When double perovskite La2MgHfO6(010) (against: GaAs) is calculated with band alignment (HSE06, as a correction to r2SCAN) (remark: about 1.1 eV more on a face of like energy), the E_CBM − E_CBM(GaAs) at the HSE06 level is 3.12 eV.
When Gd2TiO5(100) (space group P2_1/c, no. 14) is calculated with band alignment (HSE06, as a correction to r2SCAN) (remark: about 0.8 eV less on a face of like energy), the E_CBM − E_CBM(GaAs) at the HSE06 level is 2.34 eV.
When LuHfTaO6(001) (space group P2_1/c, no. 14) is calculated with band alignment (HSE06, as a correction to r2SCAN), the E_CBM − E_CBM(GaAs) at the HSE06 level is 1.66 eV, the Ev(GaAs) − Ev at the HSE06 level is 3.08 eV and the limiting band-offset barrier for carriers from GaAs at the most stable face (HSE06) is 1.66 eV.
We ran band alignment (HSE06, as a correction to r2SCAN) on La2WO6(102) (space group P2_12_12_1, no. 19) (against: GaAs) (remark: about 0.5 eV less on a face of like energy) and found that its E_CBM − E_CBM(GaAs) at the HSE06 level is 1.95 eV.
We ran band alignment (HSE06, as a correction to r2SCAN) on LaHfTaO6(201) (space group P2_12_12_1, no. 19) (against: GaAs) and found that its E_CBM − E_CBM(GaAs) at the HSE06 level is 2.46 eV, its Ev(GaAs) − Ev at the HSE06 level is 1.85 eV and its limiting band-offset barrier for carriers from GaAs at the most stable face (HSE06) is 1.85 eV.
We ran band alignment (HSE06, as a correction to r2SCAN) on Ca2ErTaO6(11-20) (space group R3, no. 146) (remark: a learned potential puts a cut that couldn't be used 0.35 J/m² lower; 4f levels left out) and found that its E_CBM − E_CBM(GaAs) at the HSE06 level is 2.78 eV, its Ev(GaAs) − Ev at the HSE06 level is 2.25 eV and its limiting band-offset barrier for carriers from GaAs at the most stable face (HSE06) is 2.25 eV.
When post-titanite CaGe2O5(201) is calculated with band alignment (HSE06, as a correction to r2SCAN), the E_CBM − E_CBM(GaAs) at the HSE06 level is 0.51 eV, the Ev(GaAs) − Ev at the HSE06 level is 3.02 eV and the limiting band-offset barrier for carriers from GaAs at the most stable face (HSE06) is 0.51 eV.